First-principles data

- amorphous InGaZnO4 of low density (5.53 g/cm³), O atom (bonded to 3 In and 1 Ga at 1.87 to 2.42 Å), defect-free, quenched sample 2: r2SCAN with semicore states (remark: such values missed their lab check; a learned potential made the glass) ¹⁷O NMR quadrupolar coupling parameter C_Q 2.84 MHz